Calculated properties

[rMS-RPBEl] hexagonal BGeNb2 (P63/mmc, no. 194), neutral Ge antisite on the B site, 32 atoms per supercell (remark: doubtful): electronic density of states near the Fermi level (within about 0.4 eV) = 0.449 states/eV per atom
[LDA] hexagonal Bi3OSe3 (P63/m, no. 176) (remark: doubtful): electronic density of states near the Fermi level (within about 0.4 eV) = 0.319 states/eV per atom
[LDA] trigonal Al6CoSi2 (P31m, no. 157), substitutional Ge on the Si site, 1-in-12 replacement: electronic density of states near the Fermi level (within about 0.4 eV) = 0.266 states/eV per atom
[r²SCAN+rVV10] trigonal Fe3LaO9Sr2 (P-3m1, no. 164), substitutional Mn on the Fe site (site 1 of 2), 1-in-9 replacement: electronic density of states near the Fermi level (within about 0.4 eV) = 0.194 states/eV per atom, spin polarization near the Fermi level = -9.75 %, M_tot per cell = 35.62 Bohr magnetons, maximum site-projected spin moment = 3.429 Bohr magnetons
[HSE06] orthorhombic HfIrNb2O8 (Cmmm, no. 65): electronic density of states near the Fermi level (within about 0.4 eV) = 0.121 states/eV per atom
[MS1] tetragonal Ag8P (I4/mmm, no. 139): electronic density of states near the Fermi level (within about 0.4 eV) = 0.290 states/eV per atom
[r²SCAN+D3(BJ)] 1T-S2V, substitutional Mo on the vanadium site, 1-in-9 replacement: electronic density of states near the Fermi level (within about 0.4 eV) = 0.464 states/eV per atom, spin polarization near the Fermi level = 41.73 %, M_tot per cell = 4.069 Bohr magnetons, maximum site-projected spin moment = 0.688 Bohr magnetons
[r²SCAN] CrSi2-type Ge2Ta: electronic density of states near the Fermi level (within about 0.4 eV) = 0.299 states/eV per atom
[MS0] tetragonal Cr2N2TiW (P4mm, no. 99): electronic density of states near the Fermi level (within about 0.4 eV) = 0.390 states/eV per atom
[GGA-PBEsol] tetragonal AsGeNb (P4/nmm, no. 129): electronic density of states near the Fermi level (within about 0.4 eV) = 0.279 states/eV per atom
[GGA-PBEsol] orthorhombic Cr5MnRh6 (Cmmm, no. 65), substitutional Fe on the Cr site (site 3 of 3), 1-in-15 replacement (remark: not the ground state; doubtful): electronic density of states near the Fermi level (within about 0.4 eV) = 1.054 states/eV per atom, spin polarization near the Fermi level = -9.78 %, M_tot per cell = 2.675 Bohr magnetons, maximum site-projected spin moment = 2.731 Bohr magnetons
[rev-vdW-DF2] trigonal HfPtTe4 (P-3m1, no. 164) (remark: doubtful): electronic density of states near the Fermi level (within about 0.4 eV) = 0.255 states/eV per atom